Simulation summary

When a Xe atom (bonded to La of the surface) of reacted XeF2 (split into Xe (on La) and 2 × F (on La)) on unfunctionalized (0001) face of hexagonal La₂O₃ (0.83 nm⁻² coverage) is calculated with r²SCAN on r²SCAN+rVV10 geometries (remark: other products may be lower; a little less sure, as it converged slowly), the Bader charge of Xe (with the core hole, counting its charge) is 0.94 e and the adsorbate's gain of Bader electrons with the core hole (which overstates the charge transfer) is 0.08. We ran r²SCAN on r²SCAN+rVV10 geometries on a Xe atom (no bond to the surface) of reacted XeF2 (split into Xe (with no bond to the surface) and 2 × F (on Ta)) on clean Ta(110) surface (0.81 nm⁻² coverage) (remark: other products may be lower) and found that its Bader charge of Xe (ground state) is -0.01 e, its Bader charge of Xe (with the core hole, counting its charge) is 0.81 e and its adsorbate's gain of Bader electrons with the core hole (which overstates the charge transfer) is 0.22.